Calculated properties

OH-terminated amorphous Al2O3 (7.2 OH nm⁻²), reaction O-H* + Hf(NMe2)4 → O-Hf(NMe2)3* + HNMe2 (Hf(NMe2)4 = tetrakis(dimethylamido)hafnium) at a full inhibitor layer of acetic acid (bound by AcOH + OH* → C2H3O2* + H2O; 5.4 per nm²), 1.11 nm² cell, gas at 10 Pa
functional: transition-state theory on r2SCAN+rVV10
remark: not checked against measurements; a surface atom is drawn up, over an unknown barrier; one patch of a glass that a learned potential made; the reference layer relaxed to a lower form; the slab has a lower form; with estimated vibrations
decadic logarithm of the reverse reaction rate constant, k in s⁻¹, at 250 °C: 6.6

Mg–Cr pair (neutral atoms, isolated), lowest electronic state found, the interaction energy over the bare nuclei's repulsion
functional: scalar-relativistic r2SCAN
remark: not checked against measurements
Coulomb screening function at an internuclear distance of 1 Å: 0.0155
Coulomb screening function at an internuclear distance of 1.1 Å: 0.0112
Coulomb screening function at an internuclear distance of 1.2 Å: 0.00808
Coulomb screening function at an internuclear distance of 1.3 Å: 0.00600
Coulomb screening function at an internuclear distance of 1.4 Å: 0.00451
Coulomb screening function at an internuclear distance of 1.5 Å: 0.00346

OH-terminated amorphous Ta2O5 (4.7 OH nm⁻²), MoO2Cl2 adsorbed on a full inhibitor layer of butylphosphonic acid (bound by BuPO3H2 + OH* → PC4H10O3* + H2O; 4.7 per nm²), less one molecule per cell,, 1.27 nm² cell, gas at 10 Pa
functional: transition-state theory on r2SCAN+rVV10
remark: not checked against measurements; one patch of a glass that a learned potential made; the reference layer relaxed to a lower form; the slab has a lower form; with estimated vibrations
common logarithm of the fraction of sites occupied by the intact molecule at equilibrium at 400 °C, disregarding reactions: -4.7

gas-phase reaction SiBrCl3 → SiBrCl2 + Cl
functional: r2SCAN-D4//PBE0-D3(BJ)
remark: not checked against measurements
reaction enthalpy Δ_rH at T = 298 K: 435.5 kJ mol⁻¹